(010)-oriented Al$_3$GaP$_4$ surface [Cm], 5.8 Å thick layer by PBE+D3(BJ) → computed minimum direct energy gap 1.294 eV
(110)-oriented Ni$_2$Au$_3$Al$_3$ surface [P4mm], 9.2 Å thick layer by r2SCAN → workfunction 4.71 eV